Task: estimate the r2SCAN result for monoclinic Nb2Rh4Zn3 (No. 12).
Answer: resistivity times mean free path along worst axis 34.3 ×10⁻¹⁶ Ω m²

Q: What does r2SCAN give for tetragonal Ca2Pt4Ga3Sb (No. 115)?
A: The colour CIELAB (L*) is 83, the colour CIELAB (a*) is 2, the colour CIELAB (b*) is 6 and the colour CIELAB (C*) is 7.

Task: estimate the r2SCAN result for hexagonal Ti3FeCu2Al3 (No. 189).
Answer: nearest neighbours (Ti–Fe) 2.39 Å and nearest neighbours (Cu–Al) 2.65 Å

Q: What does r2SCAN give for monoclinic RbTiSbO4 (No. 11)?
A: The electron mass (along b) is 1.3 m_e, the electron mass (at 9° from a) is 2.2 m_e and the electron mass (at 9° from the normal to the ab plane) is 3.3 m_e.